According to HSE06 on r2SCAN geometries, a Zn atom (bonded to 4 O; 2.54 Å from the defect) at interstitial H (charge -1; as H on metal; nearest metals Zn at 1.6 Å, Zn at 1.7 Å, Zn at 2.5 Å, Zn at 2.9 Å and Zn at 3.1 Å) in amorphous InGaZnO4 of low density (5.53 g/cm³) (remark: such values missed their lab check; a learned potential made the glass; usually not the lowest form at this charge; includes a lasting rearrangement of the glass; the sign means little, as η is near 1) has a quadrupole coupling C_Q of ⁶⁷Zn of -27.7 MHz.